First-principles data

At the GGA-PBEsol level, ordered Cd$_{0.5}$Zn$_{0.5}$Se [P$\bar{4}$m2] shows an elastic constant C$_{13}$ of 50.63 GPa, an elastic constant C$_{33}$ of 78.07 GPa, an elastic constant C$_{44}$ of 28.76 GPa, a Hill-averaged Poisson ratio of 0.342, a longitudinal sound speed in the polycrystalline material of 3.945 km s⁻¹ and a polycrystalline shear wave velocity of 1.933 km s⁻¹.